| compound | space group | case | theory | remark | surface energy σ [J m⁻²] |
|---|---|---|---|---|---|
| CsSb2F7 (11-1) | C2/c | - | r2SCAN | - | 0.1 |
| calcium gallium tin arsenide CaGa2SnAs4 | I-42m | (114)-oriented surface | r²SCAN+rVV10 | - | 0.6 |
| silver tantalum tungsten oxide AgTaWO6 | Ima2 | (010)-oriented surface | r²SCAN+rVV10 | - | 1.1 |
| silver zinc gallium telluride AgZnGaTe3 | C222_1 | (100)-oriented surface | r²SCAN+rVV10 | - | 0.5 |
| palladium selenide Pd5Se2 | C2/c | (20-1)-oriented surface | r2SCAN | - | 0.7 |
| orthorhombic perovskite CaMnO3 (101) | - | - | r2SCAN | may be polar | 1.4 |
| strontium zinc nitride Sr2ZnN2 | I4/mmm | (110)-oriented surface | r2SCAN | - | 0.6 |
| Rb2AlF5 | P4/mmm | (101) surface | r²SCAN+rVV10 | - | 0.5 |
| CaNbO3 | Pnma | (111) surface | PBEsol | - | 1.4 |
| Sc2GaC | P63/mmc | (20-21) surface | r2SCAN | - | 1.2 |
| Ag3CuCl4 | Pmn21 | (100) surface | r²SCAN+rVV10 | - | 0.2 |
| silver gallium oxide AgGaO2 | Pna2_1 | (100)-oriented surface | r2SCAN | - | 1.0 |
| ordered Cd0.8Zn0.2S (11-23) | R3m | - | r2SCAN | - | 0.6 |
| ThFe4Co intermetallic | P-6m2 | (10-10)-oriented surface | r2SCAN | - | 1.9 |
| rubidium palladium oxide Rb2PdO2 | Immm | (011)-oriented surface | r2SCAN | - | 0.5 |
| silver cadmium indium sulfide AgCd3InS5 | P1 | (010)-oriented surface | r2SCAN | - | 0.4 |